First-principles data

## Zr4Ru7Ge6 (space group Im-3m), neutral Zr vacancy, 34-atom cell
r²SCAN results
density of electronic states g(E) within roughly 0.4 eV on either side of the Fermi level: 0.627 states/eV per atom

## Mo2CoNi2Si4 (space group P-3m1)
r²SCAN results
volume per atom: 13.8 Å^3/atom